DFT results

Q: What does LAK on r2SCAN geometries give for an O atom (bonded to 4 In; 3.49 Å from the defect) (the lower in coupling of 2 such) at interstitial H (charge +1; as a hydroxyl; nearest metals In at 2.4 Å, In at 2.4 Å, In at 2.8 Å, In at 2.9 Å and In at 3.3 Å) in amorphous In2O3 (remark: such values missed their lab check; a learned potential made the glass; the sign means little, as η is near 1)?
A: The oxygen-17 quadrupolar coupling C_Q is -2.24 MHz.

Q: What does ωB97M-V//ωB97X-D3(BJ) give for the reaction Si(O)H₂(g) + e⁻ → SiH₂⁺(g) + O(g) + 2e⁻ (remark: not checked against measurements)?
A: The thermodynamic threshold energy at 0 K is 15.24 eV.

Task: estimate the r2SCAN on HSE06 geometries result for Fe substituting for Al in alpha-Al₂O₃ (R3̄c) (charge +2, spin 3/2, about C3 symmetry, nucleus: O with 1 Fe at 1.80 Å and 3 Al at 1.93 to 2.13 Å, 1.8 Å from the atom with the most spin, mean of 3 alike) (remark: in a test radical the isotropic part was over 25% off the all-electron value).
Answer: ¹⁷O isotropic hyperfine coupling constant -8.23 MHz and ¹⁷O anisotropic HFCC A_aniso (A∥ = A_iso + 2A_aniso) 5.94 MHz

Q: What does scalar-relativistic PBE0 give for a pair of neutral Sr and Hf atoms in vacuum (lowest electronic state found, classical scattering, repulsive part of the potential, vs. center-of-mass energy) (remark: not checked against measurements)?
A: The diffusion cross-section Q⁽¹⁾ at E = 100 eV is 5.10 Å², the diffusion cross-section Q⁽¹⁾ at E = 300 eV is 3.23 Å², the diffusion cross-section Q⁽¹⁾ at E = 1000 eV is 1.81 Å² and the diffusion cross-section Q⁽¹⁾ at E = 3000 eV is 1.01 Å².

Task: estimate the transition-state theory with Eckart tunneling on CCSD(T)//ωB97X-D3(BJ) result for gas-phase silyl group transfer between MoO₂F₂ and SiH₄ producing MoO₂(SiH₃)F and HF (remark: not checked against measurements; its basis overbinds saddles with such heavy atoms, so the barrier is probably too low).
Answer: decadic logarithm of the reaction rate constant in cm³ per molecule per second at 100 °C in the high-pressure limit -35.5, decadic logarithm of the reaction rate constant in cm³ per molecule per second at 200 °C in the high-pressure limit -30.6, decadic logarithm of the reaction rate constant in cm³ per molecule per second at 300 °C in the high-pressure limit -27.4 and decadic logarithm of the reaction rate constant in cm³ per molecule per second at 400 °C in the high-pressure limit -25.1

Q: What does r2SCAN+rVV10 give for one Kr atom in Si₄O₅N₂ glass (at one supercell's bottleneck, ringed by 6 Si, 1 N and 5 O atoms and centred 1.96 Å from the nearest atom of the empty host, with a closest Kr–O contact of 2.61 Å) (remark: a learned potential made the glass)?
A: The hopping distance for the barrier crossing is 7.7 Å, the maximum displacement of any glass atom between the initial and final states of the hop is 0.3 Å, the hopping barrier for that one jump from its shallower minimum, using coarser settings is 2.67 eV and the activation energy for that single hop out of the deeper well (coarser computational settings) is 3.31 eV.

Q: What does optB88-vdW//r2SCAN+rVV10 give for the reaction O-H* + Ru(acac)2(CO)2 → O-Ru(acac)(CO)2* + Hacac (Ru(acac)2(CO)2 = bis(acetylacetonato)dicarbonylruthenium) at a full inhibitor layer of bis(dimethylamino)dimethylsilane (bound by SiMe2(NMe2)2 + H* → SiC4H12N* + C2H7N; 2.1 per nm²) on amorphous SiO₂ with 4.1×10¹⁴ OH/cm² (in-plane cell area 1.45 nm²) (remark: not checked against measurements; a structure isn't fully relaxed; one patch of a glass that a learned potential made; the slab has a lower form; the top may be a constrained point on the way into the layer)?
A: The transition-state energy relative to the separated reactants is 1.32 eV and the ΔETS, inhibited minus uninhibited surface, each at its best site is 1.84 eV.

Q: What does rev-vdW-DF2 give for subsurface interstitial C under the Al-terminated RuAl(100) surface (1.4 C atoms/nm², most stable site 2.15 to 4.3 Å deep)?
A: The largest host-lattice atomic displacement u_max is 0.49 Å and the deformation energy E_def of the host lattice is 1.35 eV.

Task: estimate the rev-vdW-DF2 result for the loss of one H atom from adsorbed Ru(C₂H₅)Cl₃ to the Ru(0001) surface, leaving Ru(C₂H₄)Cl₃* and H* (remark: this method puts whole depositions too far uphill).
Answer: ΔE of reaction with adsorbates at infinite separation -0.52 eV

Task: estimate the r2SCAN meta-GGA result for an In atom (bonded to 6 O; 3.57 Å from the defect) at an O vacancy (charge 0; the missing O was bonded to 2 In and 1 Ga; nearest metals Ga at 1.6 Å, In at 1.8 Å, In at 2.4 Å, Ga at 3.3 Å and Zn at 3.4 Å) in a-InGaZnO₄ (cooling rate 3 K/ps) (remark: such values missed their lab check, which had only other elements; a learned potential made the glass).
Answer: ¹¹⁵In quadrupole coupling C_Q (eQV_zz/h) 196 MHz and electric field gradient asymmetry parameter 0.51

Q: What does RPBE//rev-vdW-DF2 give for Al(CH3)3 adsorbed on Rh(111) (remark: the same calculation in rev-vdW-DF2 missed its lab check)?
A: The E_ads (negative if bound) is -0.86 eV and the formation energy relative to Al(s), CH₄(g) and H₂(g) is 1.24 eV.

Task: estimate the r2SCAN-D4/SMD//B3LYP-D4 result for HF-induced splitting of SiF₃-OSi(OH)₂F (SiO₂ model cluster) at its Si–O bond with H₃O⁺ as co-reactant under aqueous conditions (3 extra explicit H2O, [preassociated etchant] = 1 M, associative mechanism) (remark: this method missed its lab check; the change with temperature is unreliable).
Answer: log10 of the Eyring rate constant per bond (s⁻¹) at 80 °C and 1 M preassociated etchant 4.7

Q: What does PBEsol with spin–orbit coupling + Landauer transport give for the (21-31) twin boundary in WC-type WC (remark: the same calculation in r2SCAN missed its lab check on pure metals' clean boundaries)?
A: The RA is 10.5 fΩ m², the 1 − T̄ (T̄ = mean electron transmission probability) is 74.4 % and the areal Landauer conductance is 0.07068 ×10¹⁵ S/m².

Task: estimate the HSE06 (partly with r2SCAN force constants) + T-matrix and Boltzmann transport result for a Cu interstitial in cubic MgO (Fm3̄m) (+1 charge state, excluding phonon scattering by free carriers) (remark: the same calculation in r2SCAN missed its lab check on dopants that give free carriers; the defect's scattering is probably a little low; may not be converged in the phonon mesh; rough, as an atom is too loosely held to be harmonic).
Answer: lattice contribution to the thermal conductivity at room temperature with 1 × 10¹⁷ defects per cm³ 54.8 W/mK, 300 K lattice thermal conductivity at a defect density of 1E18 cm-3 54.1 W/mK, κph (T = 300 K, n_def = 1 × 10¹⁹ cm⁻³) 49.8 W/mK, lattice thermal conductivity κL (300 K, 1e20 defects/cm³) 33.7 W/mK and phonon heat conductivity for 1 × 10²¹ defects per cubic centimeter at room temperature 12.2 W/mK

Task: estimate the RPBE result for hexagonal Li₂Pt (P6/mmm) (remark: not checked against measurements; the lattice has imaginary phonons at 295 K in one or more functionals).
Answer: ballistic conductance per unit area across the (0001) plane 0.836 ×10¹⁵ S/m², ballistic conductance per unit area across the (101̄0) plane 0.320 ×10¹⁵ S/m², ballistic conductance per unit area across the (112̄0) plane 0.311 ×10¹⁵ S/m², ballistic conductance per unit area across the (101̄1) plane 0.698 ×10¹⁵ S/m² and ballistic conductance per area, mean over all planes 0.543 ×10¹⁵ S/m²

Q: What does r2SCAN meta-GGA give for the Al adatom on Al/Ru-terminated Os2Al3-type Ru2Al3(112) (ideal cut, lowest-energy termination) (remark: not checked against measurements; uses lower magnetic states in which it wasn't relaxed; this ideal face wouldn't be stable in equilibrium)?
A: The E_f^eff at 300 °C (relative to stoichiometric bulk) is -0.11 eV.

Q: What does transition-state theory on rev-vdW-DF2//r2SCAN+rVV10 give for the reaction Mo(cht)(CO)3 → Mo(cht)(CO)2* + CO* (Mo(cht)(CO)3 = tricarbonyl(cycloheptatriene)molybdenum) at a full inhibitor layer of butanethiol (bound by BuSH → C4H9S* + ½ H2; 5.9 per nm²), less one molecule per cell, on clean (110) surface of molybdenum (in-plane cell area 1.54 nm², pressure of the gas 10 Pa) (remark: not checked against measurements; a higher saddle may lie on the way; a spectator ligand has slipped on or left its metal; from a constrained structure, not a true saddle; other bonds change too; the inhibitors move aside, over an unknown barrier; the top may be a constrained point on the way into the layer; with estimated vibrations)?
A: The log10 of the rate constant of the reverse reaction in s⁻¹ at 250 °C is -6.9.

Task: estimate the r2SCAN meta-GGA result for a single N atom inserted into amorphous Ti₄₂Si₈N₅₀ (averaged over cells) (remark: not checked against measurements; exchange with the host's own atoms wasn't searched, and may be easier; a learned potential made the glass).
Answer: zero-point correction to the activation energy of permeation (from N2 gas) -0.01 eV

Task: estimate the ωB97M-V//ωB97X-D3(BJ) result for gaseous CdMe (name: methylcadmium).
Answer: Cd 5s contribution to the orbital occupied by the extra electron at the optimized anion geometry 48 %, C 2p contribution to the orbital occupied by the extra electron at the optimized anion geometry 28 %, C 2s contribution to the orbital occupied by the extra electron at the optimized anion geometry 6 %, weight of the relaxed anion's excess-electron orbital outside the span of the occupied free-atom shells 17 % and rms radius of the anion orbital holding the extra electron after geometry relaxation 2.5 Å

Q: What does r2SCAN meta-GGA give for an In atom (neighbours O at 2.09, 2.11, 2.17, 2.18 and 2.24 Å; nearest metal Ga at 3.10 Å; 2.15 Å from the defect) at an O vacancy (charge +1; the missing O was bonded to 1 In and 2 Ga; nearest metals Ga at 1.8 Å, Ga at 2.0 Å, In at 2.1 Å, Ga at 3.6 Å and Ga at 3.6 Å) in amorphous In-Ga oxide (In:Ga = 1:5) (remark: a learned potential made the glass; this form is never the stable one in HSE06)?
A: The site-projected s spin magnetisation (PAW sphere) is 0.017 electrons, the on-site p spin magnetisation within the PAW radius is 0.015 electrons and the on-site d spin population (PAW sphere) is 0.008 electrons.

Q: What does RPBE//rev-vdW-DF2 give for the reaction Ti(N(CH3)2)2(NH2)Cl2* → Ti(N(CH3)2)2Cl2* + NH2* on N/Ti-terminated TiN(100) (remark: this method puts whole depositions too far uphill)?
A: The ΔE of reaction with adsorbates at infinite separation is 0.32 eV.

Q: What does optB88-vdW//rev-vdW-DF2 give for the surface reaction Ta((CH₃)₃CN)(NH₂)(ads) → Ta(NH₂)(ads) + (CH₃)₃CN(ads) on N-terminated ε-TaN(101̄1) (remark: this method puts whole depositions too far uphill)?
A: The ΔE of reaction with adsorbates at infinite separation is 0.27 eV.

Task: estimate the r2SCAN+rVV10 with spin–orbit coupling result for a vacancy of Zr in free-standing monolayer ZrNCl (β) (remark: such values missed their lab check).
Answer: charge-state transition level (0/-) referenced to the VBM 1.31 eV, charge-state transition level (0/-) under the CBM 0.89 eV, ε(0/-1) vs. vacuum -5.64 eV, charge-state transition level (-/2-) referenced to the VBM 1.98 eV, charge-state transition level (-/2-) under the CBM 0.21 eV and ε(-1/-2) vs. vacuum -4.97 eV

Q: What does HSE06 hybrid DFT give for interstitial B in 4H-SiC (P63mc) (remark: a lower state may be missing; this method missed its lab check)?
A: The highest stable charge state is 3 e and the q_min (lowest stable charge state) is -1 e.

Task: estimate the rev-vdW-DF2//r2SCAN+rVV10 result for the reaction Cu(CH3)2* → Cu vacancy + Cu(CH3)2(g) at a top Cu atom (originally bonded to 4 Cl) on CuCl₂(001) facet (1.67 nm² slab cell) (remark: not checked against measurements; a lower magnetic state may exist; a state may be metastable; an electron also moves, which the equation doesn't show; its electronic state is in doubt).
Answer: etch product desorption energy 3.19 eV

Q: What does r2SCAN+rVV10 give for the band of the symmetric C-H stretch of CH2 bonded to C and Si (one mode per cell) at the reacting site after the step N-H* + Si(nPr)Cl3 → N-Si(nPr)Cl2* + HCl on β-Si₃N₄(0001) (NH₂: 6.0 nm⁻², NH: 6.0 nm⁻²) (1.5 nm² per periodic cell) (remark: the product may have lower forms)?
A: The avg. bond length (stretching bonds) is 1.099 Å and the Cartesian interatomic force constant along the bond is 28.6 eV/Å².

Task: estimate the LC-ωPBE-D3(BJ)/SMD//B3LYP-D4 result for the aqueous In(OH)₂(H₂O)-PH₂ + HF reaction (In–P cleavage, InP cluster model) (1 M etchant, 3 more waters treated explicitly, bond from the metal to the incoming group forms first) (remark: this method missed its lab check; the metal has fewer neighbors than in many solids, so may react far more easily than its film; the metal may hold too few waters; ωB97M-V's barriers on metals are below measured ones).
Answer: effective activation Gibbs energy at 25 °C (maximum rise above the lowest preceding minimum, reactants and off-path minima included) 65.4 kJ/mol and log10(k_Eyring/s⁻¹) per bond at 25 °C with 1 mol/L etchant 1.3

Q: What does PBEsol ΔSCF on r2SCAN+rVV10 geometries give for a Hf atom (in Cl3Hf; bonded to 3 Cl, and to Si of the surface) of the adsorbed product of the step Si-H* + HfCl4 → Si-HfCl3* + HCl on Si0.5Ge0.5(100)-(2×1), with one H on each dimer atom (coverage 0.82 per nm²) (remark: its lab check passed, but had no case like this; one random arrangement of the alloy; its calibration, in a metal, may not carry over; the product may have lower forms; less sure, as electrons probably drifted into a level that the hole pulls down; less sure for a transition metal in a compound)?
A: The Hf 4f7/2 binding energy (referenced to the vacuum level of the adsorbate-free surface, calibrated to one measured line) is 21.15 eV.

Task: estimate the ωB97M-V//ωB97X-D3(BJ) result for the reaction SeF₂(g) + e⁻ → SeF(g) + F⁻(g) (remark: not checked against measurements).
Answer: thermodynamic threshold energy at 0 K 0.20 eV

Task: estimate the harmonic transition-state theory on RPBE//rev-vdW-DF2 result for cleavage of iodine from surface-bound SiCl₃I, with SiCl₃ and I both staying adsorbed, on tetragonal WSi₂(112) terminated by silicon.
Answer: log10 of the backward rate constant in site⁻¹ s⁻¹ at 300 °C and unit coverages -6.4 and log10 of the reactive uptake coefficient per gas-surface collision at T = 300 °C -11.6

Task: estimate the r2SCAN meta-GGA result for a Ga atom (bonded to 4 O; 3.86 Å from the defect) at an O vacancy (charge +2; the missing O was bonded to 4 In; nearest metals In at 2.4 Å, Ga at 2.4 Å, In at 2.6 Å, In at 2.7 Å and In at 2.7 Å) in amorphous In-Ga-Zn oxide (In:Ga:Zn = 3:1:1) (remark: not checked against measurements; a learned potential made the glass; the structure isn't a minimum in HSE06; without the cell's charged background, about 0.2 eV higher per unit of positive charge; with the core hole its sign may differ).
Answer: initial-state contribution to the Ga 1s binding energy shift from the average over Ga atoms in the defect-free film -0.24 eV and initial-state contribution to the Ga 1s binding energy shift, referenced to the same atom with no defect present 0.01 eV

Q: What does scalar-relativistic r2SCAN give for a pair of neutral Fe and Au atoms in vacuum (most stable electronic state found, plus sign indicates excess positive charge on the Au side)?
A: The dipole at 1.4 Å internuclear separation is 0.43 D, the dipole at 1.5 Å internuclear separation is 0.30 D, the dipole at 1.6 Å internuclear separation is 0.19 D, the dipole at 1.8 Å internuclear separation is -0.15 D, the dipole at 2 Å internuclear separation is -0.58 D and the dipole at 2.2 Å internuclear separation is -1.09 D.